Calculated properties

| Formula | Space group | System | Functional | Remark | Result | expt. |
|---|---|---|---|---|---|---|
| Mo(210) surface | Im-3m | 3.15 × 14.09 Å² cell, 15.5 Å slab cleaved along a stepped path | r2SCAN meta-GGA | r2SCAN probably overstates the clean faces' magnetism | work function 4.10 eV | Mo (Im-3m): work function 4.6 eV (approximate value) |
| TiN (titanium nitride) | Fm-3m | (221) facet, stepped surface vicinal to Ti-ended (111), unreconstructed, PBEsol ground-state edge termination at mid-range μ, 3-fold coordinated Ti as least-coordinated atom, 0.67 more N atoms per period than bulk and terraces | GGA-PBEsol | not checked against measurements | work function 4.12 eV | TiN (Fm-3m): work function 4.5 eV (approximate value) |
| Ir | Fm-3m | cleavage through a sheet of Sc on Ir sites in the (111) plane, 3.91 Sc per nm² or 1 per 4 primitive cells of the plane, neutral cell, cut between atomic planes 2.22 Å apart, with Sc on the relaxed surface after cleaving | r2SCAN meta-GGA | - | work function (of the face with Sc) 4.62 eV | - |
| Co(30-34) surface | P6$_3$/mmc | non-reconstructed, misoriented from (10-11), terraces capped by a narrowly spaced plane pair, energetically preferred edge termination at the PBEsol level, its lowest-coordination site being Co with 7 nearest neighbors | GGA-PBEsol | not checked against measurements | work function 4.82 eV | Co (phase not stated): work function 5 eV (typical literature value) |
| W(312) surface | Im-3m | unreconstructed (211) vicinal | r2SCAN+rVV10 on rescaled PBEsol geometries | not checked against measurements | work function 4.54 eV | W (Im-3m): work function 4.3 eV (single crystal, cold field-emission tip) |
| Ru | P6$_3$/mmc | cleavage through a sheet of Mo on Ru sites in the (0001) plane, Mo at the cleaved surface after relaxation, Mo areal density 3.95 nm⁻², i.e. 1 per 4 in-plane primitive cells, uncharged cell, interlayer spacing 2.13 Å at the cut | r2SCAN meta-GGA | - | work function (of the face with Mo) 4.97 eV | - |